First-principles data

Compound & Case & Method & Remark & Mean adsorption energy per atom relative to free atoms (positive = exothermic) [eV] \\
\hline
2-atom Ir cluster on Si(100)-(2×1):H with one H on each dimer atom & lowest form found, including any reaction with the surface & HSE06+D3(BJ)//r2SCAN+rVV10 & the same calculation in r2SCAN+rVV10 missed its lab check; it reacts with the surface, and a lower structure may well be missing & 5.58 \\